When Fe3Cu2 in R-3m is calculated with MACE-MPA-0 (machine-learned potential) (remark: not the ground state), the B0 is 115 GPa. We ran SevenNet-l3i5 (machine-learned potential) on ZrScCu in P4/nmm and found that its B0 is 79 GPa. We ran DFT (PBEsol) on Al3AgIn4 in P4/mmm, no. 123 and found that its B0 is 61 GPa. When InAl3N4 in R3m is calculated with PET-OMAD-S (machine-learned potential), the B0 is 175 GPa. When Pt4ScLa3 in P4/mmm, no. 123 is calculated with SevenNet-0 (machine-learned potential), the B0 is 98 GPa. When Zn5Hg2Se2Te5 in R3m, no. 160 is calculated with PET-OMat-S (machine-learned potential), the B0 is 41 GPa. We ran HSE06 hybrid DFT on InPd3Sc4 in R-3m, no. 166 and found that its B0 is 104 GPa. We ran SevenNet-0 (machine-learned potential) on Sn3Co2 in P-3m1, no. 164 and found that its B0 is 112 GPa. When RaO in P63mc, no. 186 is calculated with PET-MAD-S 1.6 (machine-learned potential), the B0 is 43 GPa. When NiHf3P in Cmcm, no. 63 is calculated with r2SCAN meta-GGA, the B0 is 141 GPa. When Cs3RbSe2 in P-4m2 is calculated with SevenNet-l3i5 (machine-learned potential), the B0 is 12 GPa. We ran DFT (PBEsol) on Ti4Ag in R-3m, no. 166 and found that its B0 is 115 GPa. When HfSn3O8 in C222, no. 21 is calculated with SevenNet-l3i5+D3(BJ) (machine-learned potential), the B0 is 155 GPa. We ran MACE-MPA-0 (machine-learned potential) on Al2In2P3Sb in R3m, no. 160 and found that its B0 is 70 GPa. We ran SevenNet-l3i5 (machine-learned potential) on CoTa in P4/mmm, no. 123 (keeping the TaPd lattice) and found that its B0 is 97 GPa. When AlCuNi in Imma, no. 74 is calculated with EAM (force field), the B0 is 115 GPa.